With DFT-r2SCAN, we obtain for double perovskite Ba<sub>2</sub>SmSbO<sub>6</sub> an energy separation ΔE to the next valence band of 0.00 eV.
With DFT-r2SCAN, we obtain for Ba3LaV3O12 [Cm] an energy separation ΔE to the next valence band of 0.01 eV.
Calculations on SrCaGe2O6 [C2/c] with DFT-r2SCAN yield an energy separation ΔE to the next valence band of 0.17 eV.
Calculations on Rb2Cd2Se2S [C2/m] with r2SCAN+rVV10 yield an energy separation ΔE to the next valence band of 0.16 eV.
Calculations on CABB double perovskite with r2SCAN+rVV10 yield an energy separation ΔE to the next valence band of 0.60 eV.
Calculations on cubic Cd<sub>8</sub>Te<sub>7</sub>Se [#216] with r2SCAN+rVV10 yield an energy separation ΔE to the next valence band of 0.00 eV.
Calculations on trigonal Rb<sub>3</sub>NdV<sub>2</sub>O<sub>8</sub> [#164] with DFT-r2SCAN yield an energy separation ΔE to the next valence band of 0.00 eV.
With DFT-r2SCAN, we obtain for cubic Ba<sub>2</sub>SrMoO<sub>6</sub> [#225] an energy separation ΔE to the next valence band of 0.00 eV.
With r2SCAN+rVV10, we obtain for triclinic C<sub>11</sub>H<sub>14</sub>AuCl<sub>4</sub>NOS [#2] an energy separation ΔE to the next valence band of 0.00 eV.
With DFT-r2SCAN, we obtain for monoclinic zirconium(IV) sulfide [#12] an energy separation ΔE to the next valence band of 0.01 eV.
Calculations on orthorhombic RhSbTe [#29] with DFT-r2SCAN yield an energy separation ΔE to the next valence band of 0.43 eV.
Calculations on tetragonal LiTlO<sub>2</sub> [#141] with DFT-r2SCAN yield an energy separation ΔE to the next valence band of 0.00 eV.
Calculations on C12H15ClN4O7 [P-1] with r2SCAN+rVV10 yield an energy separation ΔE to the next valence band of 0.06 eV.
With r2SCAN+rVV10, we obtain for orthorhombic Rb<sub>6</sub>Pd<sub>3</sub>Br<sub>4</sub>Cl<sub>8</sub> [#38] an energy separation ΔE to the next valence band of 0.11 eV.
Calculations on tetragonal Sm<sub>2</sub>Bi<sub>2</sub>Ti<sub>3</sub>O<sub>12</sub> [#139] with DFT-r2SCAN yield an energy separation ΔE to the next valence band of 0.00 eV.
With DFT-r2SCAN, we obtain for trigonal Li<sub>2</sub>SrTiO<sub>4</sub> [#152] an energy separation ΔE to the next valence band of 0.00 eV.
With r2SCAN+rVV10, we obtain for C2H8NO5P [P21/c] an energy separation ΔE to the next valence band of 0.00 eV.
With DFT-r2SCAN, we obtain for CaRh2P2 [P3221] an energy separation ΔE to the next valence band of 0.00 eV.
With DFT-r2SCAN, we obtain for monoclinic Na<sub>3</sub>Tm<sub>2</sub>ScO<sub>6</sub> [#12] an energy separation ΔE to the next valence band of 0.00 eV.
With DFT-r2SCAN, we obtain for monoclinic La<sub>2</sub>SbO<sub>5</sub>F [#14] an energy separation ΔE to the next valence band of 0.00 eV.
Calculations on tetragonal silver monoxide [#88] with DFT-r2SCAN yield an energy separation ΔE to the next valence band of 0.00 eV.
With DFT-r2SCAN, we obtain for monoclinic Sr<sub>2</sub>Ge<sub>3</sub>O<sub>8</sub> [#12] an energy separation ΔE to the next valence band of 0.18 eV.
Calculations on PbCuSF [P4/nmm] with DFT-r2SCAN yield an energy separation ΔE to the next valence band of 0.19 eV.
With r2SCAN+rVV10, we obtain for C5H9DyN2O8 [C2221] an energy separation ΔE to the next valence band of 0.01 eV.
Calculations on orthorhombic Nb<sub>2</sub>Te<sub>3</sub>O<sub>11</sub> [#18] with DFT-r2SCAN yield an energy separation ΔE to the next valence band of 0.00 eV.
Calculations on Y3Ag3TiS8 [R-3m] with DFT-r2SCAN yield an energy separation ΔE to the next valence band of 0.15 eV.
With DFT-r2SCAN, we obtain for cubic Ca<sub>6</sub>GeO<sub>8</sub> [#225] an energy separation ΔE to the next valence band of 0.00 eV.
Calculations on orthorhombic Nd<sub>6</sub>N<sub>3</sub>S<sub>4</sub>Br [#62] with DFT-r2SCAN yield an energy separation ΔE to the next valence band of 0.00 eV.
Calculations on tetragonal CdGaAlS<sub>4</sub> [#82] with DFT-r2SCAN yield an energy separation ΔE to the next valence band of 0.03 eV.
Calculations on monoclinic SrPH [#11] with DFT-r2SCAN yield an energy separation ΔE to the next valence band of 0.00 eV.
With r2SCAN+rVV10, we obtain for monoclinic C<sub>8</sub>H<sub>12</sub>N<sub>6</sub>O<sub>4</sub> [#14] an energy separation ΔE to the next valence band of 0.00 eV.
Calculations on C24H16Cd2N14O6 [P-1] with r2SCAN+rVV10 yield an energy separation ΔE to the next valence band of 0.04 eV.